Simulation summary

compound  space group  case  theory  remark  result
α-quartz silica  P3_221  boron–sodium defect pair (B_Si–Na_i), charge 0, atom: B with 4 O at 1.43 to 1.52 Å, part of the defect  HSE06 ΔSCF on r2SCAN geometries  such values missed their lab check, which had only other elements  core-level B 1s binding-energy shift (relative to B on Si's site at charge -1) 1.16 eV
cubic boron nitride  F-43m  boron interstitial (B_i), charge -1, atom: B with 1 N at 1.32 Å and 2 B at 1.52 to 1.53 Å, part of the defect  HSE06 ΔSCF on r2SCAN geometries  such values missed their lab check, which had only other elements  core-level B 1s binding-energy shift (relative to the perfect crystal) -5.45 eV